| formula | symmetry | case | theory | remark | result |
|---|---|---|---|---|---|
| non-crystalline ZrO2 | - | reaction Zr-O + H2S → Zr-SH + H-O of one molecule with one Zr-O bond, avg. over 2 typical bond sites | r²SCAN on r²SCAN+rVV10 geometries | barely checked against measurements; a learned potential made the glass; probably about 0.2 eV too low, to judge by coupled cluster on molecules; the search is unsure in glasses with a metal; many such bonds gave no path; the molecule may have easier ways to react; at some sites the attacked bond doesn't fully break; at some sites a higher saddle may lie on the way | transition-state energy (relative to the free gas and the empty glass) 3.91 eV |
| CSi | No. 216 | N substituting for Si at the C core of the Lomer edge dislocation, Burgers vector 1/2⟨110⟩, line along ⟨110⟩, glide plane (001), core structure: 5/7 ring, one defect per 12.3 Å of line | r2SCAN | this method missed its lab check in Si; the crystal between the cell's cores is strongly sheared | binding energy to the dislocation (positive if they attract, Fermi level 0.34 eV above the valence band) 2.63 eV; binding energy to the dislocation (positive if they attract, Fermi level 1.66 eV above the valence band) 2.63 eV |
| a shorted capacitor of wurtzite Al0.67Sc0.33N (0001) between Ti-ended TiN(111) electrodes | - | 8 cation planes thick, ordered alloy with zigzag chains of the rarer cation, rock-salt TiN strained to fit the film, abrupt single-domain model, polarized from bottom to top, with one N vacancy in the layer of cation plane 7 from the bottom, one per 55 Å², neutral cell, planes counted from the interface that the polarization points away from | r²SCAN+rVV10 | not checked against measurements; the electrode is strained by up to 5.6% | out-of-plane polar cation-anion offset in cation plane 7 0.57 Å; out-of-plane polar cation-anion offset in cation plane 8 0.64 Å |
| aqueous oxidation of the Si-H bond of SiH3-H by peracetic acid with HF | - | microsolvated by 3 additional waters, 1 M etchant with its components preassociated, oxidation in a single step | r²SCAN-D4/SMD//B3LYP-D4 | this method missed its lab check | Gibbs energy of the reactant complex relative to the separated reactants (25 °C) 22.3 kJ/mol; Gibbs energy of the transition state relative to the separated reactants (Si-O forms, H-O forms, Si-H breaks, O-O breaks and 4 H transfers, 25 °C) 84.9 kJ/mol; Gibbs energy of the product complex relative to the separated reactants (25 °C) -395.3 kJ/mol |
| β-Si3N4(0001) with 6.0 OH and 6.0 NH per nm² | - | etch step (*N)2(*NH)SiF + HF(g) + NH3(g) → (*N)2SiF2···*NH2 + NH3(g) (HF adding across the Si-N back bond (to *NH), with NH3 as the proton's relay), 1.50 nm² cell | r²SCAN+rVV10 | this method missed its lab check on barriers; a lower path may exist; the surface is metastable, as it has a lower form | activation barrier (from the adsorbed state) 1.64 eV; transition-state energy (relative to the separated reactants) 0.11 eV; reverse barrier (from the adsorbed products) 0.80 eV; overall barrier (largest rise from any state to a later one, desorption included) 1.72 eV |
| amorphous 2:1:2 indium-gallium-zinc oxide | - | O atom (bonded to 2 In and 2 Zn; 2.80 Å from the defect) at an O vacancy with one H 3.5 Å away (charge -1; as H on metal; the missing O was bonded to 2 In and 1 Zn; the metals nearest to the vacant site are In at 1.6 Å, Zn at 1.7 Å, Zn at 1.8 Å, In at 3.6 Å and Zn at 4.0 Å) | r2SCAN | such values missed their lab check; a learned potential made the glass; metals trap two of the electrons, and in HSE06 such forms are almost never as stable as charge +1 | quadrupole coupling C_Q of ¹⁷O -1.39 MHz; field-gradient asymmetry η 0.39 |
| TaF5 + BBr3 → TaBrF4 + BBr2F (gas-phase ligand exchange) | - | - | CCSD(T)//ωB97X-D3(BJ) | not checked against measurements; part of the path wasn't followed, so the barrier may be higher; its basis overbinds saddles with such heavy atoms, so the barrier is probably too low | transition-state enthalpy at 298 K (relative to the separated reactants, singlet path) -12.5 kJ/mol |
| C | Fd-3m | Pt on C's site, charge +1, spin 1/2, about C3v symmetry, nucleus: C with 4 C at 1.52 to 1.55 Å, 2.26 Å from the atom with the most spin, mean of 3 alike | HSE06 | - | isotropic ¹³C hyperfine coupling a 34.0 MHz; axial ¹³C hyperfine coupling b (A∥ = a + 2b) 3.77 MHz; net spin on the atom (in its Voronoi cell) 0.031 electrons; net s spin on the atom (in its PAW sphere) 0.005 electrons; net p spin on the atom (in its PAW sphere) 0.018 electrons |
| fluorinated m-HfO2(-111) at a coverage of 18.3 F atoms nm⁻² | - | C atom (bonded to H, 2 C and Mg; C-C 1.42 Å, C-Mg 2.31 Å; one of 5 alike) of intact adsorbed MgCp2, adsorption density 0.76 nm⁻² | r²SCAN+rVV10 | the surface is metastable, as it has a lower form; partly dissociated, with a bond stretched by over 18%; a bond of the surface opens | bond length C-H 1.08 Å; height above the adsorbate-free surface's top heavy atom 3.2 Å |
| hydroxylated rutile SnO2(110), with 4.7 terminal OH and 4.7 bridging OH per nm² | - | ordered monolayer of the aminosilane C10H17NSi (O-H* + R-SiMe2(NMe2) → O-SiMe2R* + HNMe2, R = phenyl), 2.33 molecules per nm², 1 per cell | r²SCAN+rVV10 on rev-vdW-DF2 geometries | not checked against measurements; sensitive to the slab's thickness | reaction energy per molecule (from the uncoated surface and the gas, negative if favourable) -0.97 eV |
| gaseous Se(NEt2)(OH) | - | name: (diethylamido)(hydroxo)selenium | G0W0@ωB97X-D3(BJ)//ωB97X-D3(BJ) | - | binding energy of occupied level 7 (counted from the highest, with levels of like energy grouped) 13.0 eV; binding energy of occupied level 8 (counted from the highest, with levels of like energy grouped) 13.3 eV; binding energy of occupied level 9 (counted from the highest, with levels of like energy grouped) 13.9 eV; binding energy of occupied level 10 (counted from the highest, with levels of like energy grouped) 14.5 eV; binding energy of occupied level 11 (counted from the highest, with levels of like energy grouped) 15.7 eV; binding energy of occupied level 12 (counted from the highest, with levels of like energy grouped) 16.3 eV |
| H interstitial near the a-Al2O3/β-Ga2O3(-201) interface | - | 4.2 Å into the amorphous Al2O3 from interface 2, bonded to 1 O at charge +1, bonded to 2 Al at charge -1, Fermi level at the VBM of β-Ga2O3, against H2 molecules | r2SCAN | one site in one model; not checked against measurements | formation energy (charge +1) -3.08 eV; formation energy (charge 0) 2.30 eV |